When an oxygen interstitial defect (O$_{\mathrm{i}}$) in GaN (gallium(III) nitride) (charge -1, spin 1/2, about Cs symmetry, nucleus: Ga with 5 N at 1.97 to 2.27 Å, 2.27 Å from the atom with the most spin) is calculated with DD-PBE0 on HSE06 geometries (remark: this charge is never the stable one), the quadrupole coupling eQVzz/h of ⁶⁹Ga is 11.3 MHz and the net spin on the atom (in its Voronoi cell) is 0.007 electrons.